Calculated properties

Manganese incorporated on the gallium sublattice paired with an interstitial fluorine atom (Mn(Ga)–Fᵢ) in hexagonal gallium mononitride (charge 0, spin 3/2, about Cs symmetry, nucleus: Mn with 1 F at 1.82 Å and 4 N at 1.92 to 2.02 Å, part of the defect and with the most spin) was studied in DD-PBE0 on HSE06 geometries (remark: not checked against measurements; the sign means little, as η is near 1), where its ⁵⁵Mn quadrupole coupling constant C_Q equals -48.7 MHz.